With r2SCAN with semicore states, we obtain for an O atom (bonded to 1 In, 1 Ga and 2 Zn at 1.95 to 2.14 Å) in low-density non-crystalline InGaZnO₄ (mass density 5.53 g/cm³) (quenched, defect-free, sample ID 7) (remark: such values missed their lab check; a learned potential made the glass) a quadrupole coupling C_Q of ¹⁷O of 1.95 MHz.
With r2SCAN meta-GGA, we obtain for an O atom (bonded to 4 In; 3.39 Å from the defect) at interstitial H (charge +1; as a hydroxyl; nearest metals In at 2.5 Å, Ga at 2.7 Å, In at 2.7 Å, In at 2.8 Å and In at 3.1 Å) in amorphous InGaZnO_x (In/Ga/Zn molar ratio 2/1/1) (remark: such values missed their lab check; a learned potential made the glass) a quadrupole coupling C_Q of ¹⁷O of 3.18 MHz and a field-gradient asymmetry η of 0.10.